Simulation summary

Crystal, Space group, System, Method, Remark, Result
zinc-blende AlAs, F-43m, "Ti on Al's site, in its lowest form at each charge", DD-r²SCAN, not checked against measurements, "diagonal component of the isotropic elastic dipole tensor, P11 = P22 = P33 (charge state -1, EF at VBM, positive for lattice expansion) 4.6 eV"
diamond-cubic Ge, -, "substitutional gold, in its lowest form at each charge", DFT (r2SCAN), the spin is unsure, "principal value of the isotropic elastic dipole tensor, P, for q = 0 (positive = expansive) 2.1 eV"
zinc blende GaAs, -, "zinc incorporated on the gallium sublattice, in its lowest form at each charge", DD-r²SCAN, -, "diagonal component of the isotropic elastic dipole tensor, P11 = P22 = P33 (charge state -1, EF at VBM, positive for lattice expansion) -0.4 eV"
zinc-blende ZnS, F-43m, "interstitial Cr, in the lowest form on its migration path", DFT (r2SCAN), not checked against measurements, "diagonal component of the isotropic elastic dipole tensor, P11 = P22 = P33 (charge state +1, EF at VBM, positive for lattice expansion) 8.2 eV"
zinc blende GaP, "F-43m, cubic", "titanium in an interstitial position, in the lowest form on its migration path", DFT (r2SCAN), not checked against measurements, "diagonal component of the isotropic elastic dipole tensor, P11 = P22 = P33 (charge state +1, EF at VBM, positive for lattice expansion) 6.9 eV"
zinc blende CdTe, "F-43m, cubic", "titanium incorporated on the cadmium sublattice, in its lowest form at each charge", hybrid DFT (HSE06), not checked against measurements, "principal value of the isotropic elastic dipole tensor, P, for q = 0 (positive = expansive) -0.3 eV"
zinc blende InP, "F-43m, cubic", "bismuth incorporated on the indium sublattice, in its lowest form at each charge", DD-r²SCAN, -, "principal value of the isotropic elastic dipole tensor, P, for q = 0 (positive = expansive) 6.8 eV"
rock salt ZrN, -, cadmium incorporated on the zirconium sublattice, RPBE, not checked against measurements, "elastic dipole P, with Pij = P δij (positive for expansion of the host) 4.7 eV"